Computed values

With HSE06, we obtain for orthorhombic F1 K3 Se1 [Pnma] an E_form of -1.82 eV atom⁻¹.
With band alignment (HSE06, as a correction to r²SCAN+rVV10), we obtain for a (001)-oriented surface of monoclinic Ge1 O6 Si2 [C2] a lower of the HSE06 electron and hole injection barriers from GaAs of 0.90 eV, a hole barrier height Φh from GaAs (HSE06, most stable facet) of 4.46 eV and a HSE06 conduction band offset relative to GaAs for the most stable surface of 0.90 eV.
Calculations on trigonal Bi2 Pt3 Te4 [P-3m1] with r²SCAN+D4 yield a cell volume per atom of 25.6 Å³/atom.
With r2SCAN, we obtain for monoclinic Ca2 Cr1 O12 Re2 [C2/c] an E_form of -2.26 eV atom⁻¹.
Calculations on the (01-12) surface of Pt2Ga3 [P-3m1] with r2SCAN yield a surface energy per unit area of 0.77 J/m2.
Calculations on V3W13SnSb [I4mm] with r2SCAN yield a weighted surface energy of the Wulff shape of 0.66 J/m2, a largest {hkl} Wulff area fraction of 84 %, a particle flatness (Wulff model) of 9.66, a Wulff shape elongation of 1 and a sphericity of the Wulff shape of 0.45.
With HSE06, we obtain for Y2Be2SiO7 [P21] a calculated band gap Eg of 6.23 eV.
With derived from HSE06, and from a hydrogen-like model (on r²SCAN+rVV10's band mass), and from the study of a defect (r²SCAN+rVV10, against HSE06's band edges), we obtain for substitutional O on the N site (O_{N}) in monoclinic In1 N3 Sn1 Zn1 [Cc] an ionized donor formation energy with the Fermi level at the conduction band minimum of -0.12 eV.
Calculations on Ba3Ca4H12BrCl [I4mm] with r2SCAN yield a bulk modulus B of 36 GPa.
With r2SCAN, we obtain for CrFe2Pd4 [C2/m] a ρ_calc of 9.86 g/cm^3, a ΔE vs. competing phases of 11 meV/atom, a cohesive energy (E_coh) of 4.31 eV atom⁻¹ and a D(EF) of 0.62 per eV per atom.
With HSE06, we obtain for rhombohedral O12 Sc6 W1 [R-3] a calculated lowest direct bandgap of 4.83 eV.
With r2SCAN, we obtain for a neutral N vacancy in Ti3B8O6N8 [P-3] a ΔM_tot per vacancy of 0.98 μ_B.
Calculations on monoclinic Ge1 Ir2 Si1 Sn4 [P21] with LDA yield a net spin moment of 0.00 μB/atom.
Calculations on orthorhombic Sb3 Te1 Y4 [Pmmm] with r²SCAN+rVV10 yield a bulk modulus B of 67 GPa.
With r2SCAN, we obtain for monoclinic Be1 Mg1 S4 Zn2 [Pc] a cell volume per atom of 18.9 Å³/atom.
Calculations on RbCr3O5 [C2/m] with r2SCAN yield a net spin moment of 0.33 μB/atom.